crystal; case; theory; remark; result
chlorinated α-Al₂O₃(0001), with 5.1 terminal Cl and 5.1 bridging OH per nm²; "C atom (in C4H10AlO; bonded to 3 H and C; 0.6 Å above the adsorbate-free surface's top heavy atom) of the adsorbed product of the step O-H* + AlMe2(OiPr) → O-AlMe(OiPr)* + CH4, coverage 0.73 per nm²"; HSE06 ΔSCF on r²SCAN+rVV10 geometries; "its lab check passed, but had no case like this; the product may have lower forms"; EB(C 1s) (adsorbate-free surface E_vac = 0, calibrated to one experimental line) 291.10 eV
clean c-TaN(100) with a distorted structure; "C atom (bonded to 2 H, N and C; one of 4 alike) of intact adsorbed Zr(NEtMe)4, coverage 0.65 per nm²"; r²SCAN ΔSCF on r²SCAN+rVV10 geometries; "its lab check passed, but had no case like this; the thin slab distorts; the surface is metastable, as it has a lower form; the slab is probably too thin, so it may be 0.4 eV off; the hole is probably overscreened in this small cell"; C 1s core-level binding energy (CLBE, Fermi-level reference, aligned to one measured peak) 286.53 eV
β-Si₃N₄ (0001) facet functionalized with NH₂ at 6.0/nm² and NH at 6.0/nm²; "C atom (in a molecule with no bond to the surface; bonded to 4 C) of intact adsorbed tBuCOOH, coverage 0.67 per nm²"; PBEsol ΔSCF on r²SCAN+rVV10 geometries; its lab check passed, but had no case like this; EB(C 1s) (adsorbate-free surface E_vac = 0, calibrated to one experimental line) 289.64 eV
bare Cu(111); C atom (bonded to 2 H and 2 C) of intact adsorbed (3-dimethylaminopropyl)dimethylindium, coverage 1.14 per nm²; r²SCAN ΔSCF on r²SCAN+rVV10 geometries; "its lab check passed, but had no case like this; partly dissociated, with a bond stretched by over 18%; at best metastable, as a reacted form is lower"; C 1s core-level binding energy (CLBE, Fermi-level reference, aligned to one measured peak) 284.26 eV